Simulation summary

LDA predicts that VCu<sub>3</sub>S<sub>4</sub> in I-42m, #121 (remark: doubtful: it includes the strain energy of another functional's geometry) has a formation energy of -0.59 eV/atom.
LDA gives Cs3KAg2Sb2 in Pm a formation energy of -0.41 eV/atom.
PET-OMAD-S (machine-learned potential) gives ordered In<sub>0.625</sub>Al<sub>0.375</sub>As<sub>0.625</sub>Sb<sub>0.375</sub> in R3m, #160 a formation energy of -0.16 eV/atom.
HSE06 predicts that Cu<sub>2</sub>BaSi in Pmmn, #59 (remark: doubtful: it includes the strain energy of another functional's geometry) has a formation energy of -0.27 eV/atom.
optB86b-vdW predicts that Hf4Ga3Al in Pmm2 (remark: doubtful: it includes the strain energy of another functional's geometry) has a formation energy of -0.49 eV/atom.
OFR2 gives BiTiSr<sub>2</sub>S<sub>6</sub> in R-3, #148 (remark: doubtful: it includes the strain energy of another functional's geometry) a formation energy of -1.33 eV/atom.
AM05 predicts that Ba3Sr3Zn2CdGe3 in Imm2 (remark: doubtful: it includes the strain energy of another functional's geometry) has a formation energy of -0.42 eV/atom.
SevenNet-0 (machine-learned potential) predicts that V4SnC2Se in P-6m2 has a formation energy of -0.48 eV/atom.
SevenNet-0 (machine-learned potential) gives ordered PbZr<sub>0.5</sub>Ti<sub>0.5</sub>O<sub>3</sub> in P4/mmm, #123 a formation energy of -2.35 eV/atom.
LDA predicts that Ca<sub>3</sub>SeO<sub>6</sub> in R-3, #148 has a formation energy of -2.61 eV/atom.
RPA@r2SCAN gives CrZn in P4/nmm a formation energy of 0.12 eV/atom.
r2SCAN gives cadmium hexafluorozirconate (CdZrF<sub>6</sub>) in P-31c, #163 a formation energy of -3.44 eV/atom.